Calculated properties

Calculations on interstitial Ta diffusion in wurtzite aluminum nitride (path: the lowest for long-range travel within one plane, charge +2) with DFT (PBEsol) (remark: the supercell may bias an open shell's anisotropy; not checked against measurements) yield a lowest eigenvalue of the saddle-point elastic dipole tensor relative to the orientation-averaged ground state (positive for lattice expansion) of -7.3 eV, a ΔP2 (ΔP1 ≤ ΔP2 ≤ ΔP3), principal values of the saddle-point elastic dipole minus the orientation-averaged ground-state dipole, positive = expansive of -0.9 eV and a largest principal value of the saddle-point elastic dipole tensor relative to the orientationally averaged ground-state dipole tensor (positive for lattice expansion) of 7.0 eV. With HSE06 hybrid DFT, we obtain for interstitial W diffusion in wurtzite gallium nitride (path: the lowest for long-range travel within one plane, charge +2) (remark: a rival form or path lies close; the supercell may bias an open shell's anisotropy; not checked against measurements) a lowest eigenvalue of the saddle-point elastic dipole tensor relative to the orientation-averaged ground state (positive for lattice expansion) of -10.5 eV, a ΔP2 (ΔP1 ≤ ΔP2 ≤ ΔP3), principal values of the saddle-point elastic dipole minus the orientation-averaged ground-state dipole, positive = expansive of 3.2 eV and a largest principal value of the saddle-point elastic dipole tensor relative to the orientationally averaged ground-state dipole tensor (positive for lattice expansion) of 9.0 eV. Calculations on interstitial Al diffusion in zincblende silicon carbide (path: the lowest for long-range travel, charge +3) with HSE06 hybrid DFT (remark: not checked against measurements) yield a lowest eigenvalue of the saddle-point elastic dipole tensor relative to the orientation-averaged ground state (positive for lattice expansion) of -7.2 eV, a ΔP2 (ΔP1 ≤ ΔP2 ≤ ΔP3), principal values of the saddle-point elastic dipole minus the orientation-averaged ground-state dipole, positive = expansive of 6.9 eV and a largest principal value of the saddle-point elastic dipole tensor relative to the orientationally averaged ground-state dipole tensor (positive for lattice expansion) of 6.9 eV.